Simulation summary

According to r2SCAN, vacancy-mediated migration of iridium in ZrN in Fm-3m, #225 (on the N sublattice, in a pair with one N vacancy) has a Bader charge of Ir (at the transition state) of -2.09 e, a magnetic moment of Ir (at the transition state) of 0 μB, a relaxation volume (at the transition state) of 25.2 Å³ and a shortest Ir-Zr distance (at the transition state) of 2.46 Å.
At the r2SCAN level, Ir_Zr in monoclinic ZrO2 (charge -3, atom: Ir with 4 O at 2.00 to 2.08 Å and 2 Zr at 2.68 to 2.78 Å, part of the defect) shows a Bader charge of Ir (ground state) of 0.57 e.
According to r2SCAN, Ir on Si's site in NbSi2 in P6222 has a Bader charge of Ir of -1.34 e, a magnetic moment of Ir of 0 μB, a relaxation volume of 4.6 Å³, a shortest Ir-Si distance of 2.51 Å and a shortest Ir-Nb distance of 2.69 Å.
According to r2SCAN, one Ir interstitial in carbon-doped oxide (SiCOH) with a methyl-to-Si ratio of 1/3 (charge 0 e, most stable site in each amorphous cell, cell-averaged) (remark: the glass is a bond-switching model) has a Bader charge of Ir of -0.27 e and a net spin moment of 1 μB.